Calculated properties

Crystal & Space group & System & Method & Remark & Substitution energy E$_{sub}$ [eV] \\
\hline
Sr$_3$CuPtO$_6$ & C2/c & substitutional Nb on the Pt site, on 1 of 4 sublattice sites & HSE & not the ground state & -6.20 \\
zirconium monotelluride & - & substitutional Br on the Te site in a sheet, on 1 of 18 sublattice sites & r²SCAN & doubtful & 0.48 \\
MoN & P31c & Na substituting for Mo (site 1 of 2), 1 in 16 & GGA-PBEsol & - & 1.56 \\
Y$_4$ZrSi$_3$ & P$\bar{3}$1m & substitutional Nb on the Zr site, on 1 of 4 sublattice sites & optPBE-vdW & - & 0.58 \\
CaNbIr$_2$Al & I$\bar{4}$m2 & substitutional Ge on the Al site, on 1 of 5 sublattice sites & GGA-PBEsol & - & 0.42 \\
TiVFeCo & F$\bar{4}$3m & substitutional Sc on the Ti site, on 1 of 8 sublattice sites & GGA-PBEsol & - & 0.51 \\
V2CuAl & P4/mmm & Ag substituting for Cu, 1 in 8 & DFT-LDA & doubtful: it includes the strain energy of another functional's geometry & 0.69 \\
Sc$_2$RhGa$_8$ & Cmmm & substitutional Ta on the Sc site, on 1 of 6 sublattice sites & r²SCAN & - & 1.99 \\
HfRhAl & Pnma & Sn substituting for Al, 1 in 8 & r²SCAN & - & 0.87 \\
gray As & R-3m & Sn substituting for As, 1 in 54 & r²SCAN+rVV10 & doubtful: it includes the strain energy of another functional's geometry & -0.20 \\
La$_2$ZnPtO$_6$ & C2/m & substitutional Al on the Zn site, on 1 of 4 sublattice sites & GGA-PBEsol & - & -2.79 \\
cubic Laves phase NbCr$_2$ & - & substitutional Cd on the Cr site, on 1 of 16 sublattice sites & GGA-PBEsol & - & 1.77 \\